Computed values

When electrons in the conduction band of zircon-type O4ScV is calculated with PBEsol on HSE06 bands, the drift mobility at 300 K (a) is 28 cm²/(V s) and the drift mobility at 300 K (c) is 34 cm²/(V s).

When electrons in the conduction band of geikielite (MgO3Ti) (R-3) is calculated with PBEsol on HSE06 bands (remark: At their thermal speed the carriers would travel less than 0.5 nm between collisions, so transport in bands, which the calculation assumes, doesn't hold), the drift mobility at 300 K is 2.0 cm²/(V s), the weighted mobility at 300 K is 140 cm²/(V s), the diffusion coefficient at 300 K is 0.052 cm²/s, the momentum relaxation time at 300 K is 5.2 fs, the acoustic branches share of resistance to nearest 5 percent is 10 and the conductivity mass at 300 K is 4.6 m_e.

When holes in CaO3Sn (R-3) is calculated with PBEsol on HSE06 bands (remark: The power factor isn't converged with the carriers' mesh of wavevectors; At their thermal speed the carriers would travel less than 0.5 nm between collisions, so transport in bands, which the calculation assumes, doesn't hold), the drift mobility at 300 K (a) is 2.0 cm²/(V s) and the drift mobility at 300 K (c) is 1.2 cm²/(V s).

When holes in γ-GaSe (R3m) is calculated with PBEsol on HSE06 bands with spin–orbit coupling, the drift mobility at 300 K is 130 cm²/(V s), the weighted mobility at 300 K is 62 cm²/(V s), the diffusion coefficient at 300 K is 3.4 cm²/s, the momentum relaxation time at 300 K is 27 fs, the acoustic branches share of resistance to nearest 5 percent is 20 and the conductivity mass at 300 K is 0.38 m_e.

When electrons in the conduction band of chalcopyrite MgP2Si (I-42d) is calculated with PBEsol on HSE06 bands, the drift mobility at 300 K (a) is 540 cm²/(V s) and the drift mobility at 300 K (c) is 450 cm²/(V s).

When electrons in the conduction band of rhombohedral S2W is calculated with PBEsol on HSE06 bands with spin–orbit coupling (remark: The mobility isn't shown to be converged with the carriers' mesh of wavevectors; Its two meshes differ by a factor of 1.5 or more, so the mobility and what follows from it may be far off; The power factor isn't converged with the carriers' mesh of wavevectors), the drift mobility at 300 K is 1400 cm²/(V s), the weighted mobility at 300 K is 1700 cm²/(V s), the diffusion coefficient at 300 K is 36 cm²/s, the momentum relaxation time at 300 K is 420 fs, the conductivity mass at 300 K is 0.55 m_e and the density of states mass of all valleys at 300 K is 1.2 m_e.

When electrons in the conduction band of wurtzite SeZn is calculated with PBEsol on HSE06 bands, the drift mobility at 300 K (a) is 740 cm²/(V s) and the drift mobility at 300 K (c) is 840 cm²/(V s).

When electrons in the conduction band of zinc-blende BeS is calculated with PBEsol on HSE06 bands, the drift mobility at 300 K is 580 cm²/(V s), the weighted mobility at 300 K is 430 cm²/(V s), the diffusion coefficient at 300 K is 15 cm²/s, the momentum relaxation time at 300 K is 120 fs, the acoustic branches share of resistance to nearest 5 percent is 20 and the conductivity mass at 300 K is 0.37 m_e.

We ran PBEsol on HSE06 bands on electrons in the conduction band of Al2InN3 (Cmc21) and found that its drift mobility at 300 K (a) is 530 cm²/(V s), its drift mobility at 300 K (b) is 550 cm²/(V s) and its drift mobility at 300 K (c) is 360 cm²/(V s).

We ran PBEsol on HSE06 bands on electrons in the conduction band of NaCl-type BaO and found that its drift mobility at 300 K is 45 cm²/(V s), its weighted mobility at 300 K is 56 cm²/(V s), its diffusion coefficient at 300 K is 1.2 cm²/s, its momentum relaxation time at 300 K is 13 fs, its acoustic branches share of resistance to nearest 5 percent is 5 and its conductivity mass at 300 K is 0.51 m_e.

When holes in α-Ga2O3 (R-3c) is calculated with PBEsol on HSE06 bands (remark: The power factor isn't converged with the carriers' mesh of wavevectors), the drift mobility at 300 K is 14 cm²/(V s), the weighted mobility at 300 K is 230 cm²/(V s), the diffusion coefficient at 300 K is 0.36 cm²/s, the momentum relaxation time at 300 K is 14 fs, the acoustic branches share of resistance to nearest 5 percent is 5 and the conductivity mass at 300 K is 1.8 m_e.

When holes in rhombohedral FOY (R-3m) is calculated with PBEsol on HSE06 bands (remark: At their thermal speed the carriers would travel less than 0.5 nm between collisions, so transport in bands, which the calculation assumes, doesn't hold), the drift mobility at 300 K is 4.3 cm²/(V s), the weighted mobility at 300 K is 110 cm²/(V s), the diffusion coefficient at 300 K is 0.11 cm²/s, the momentum relaxation time at 300 K is 6.8 fs, the acoustic branches share of resistance to nearest 5 percent is 5 and the conductivity mass at 300 K is 2.8 m_e.